Ba2SrGe2Si2Se [Ima2] by HSE06 → computed direct band gap 1.04 eV, computed band-gap energy (incl. SOC) 1.04 eV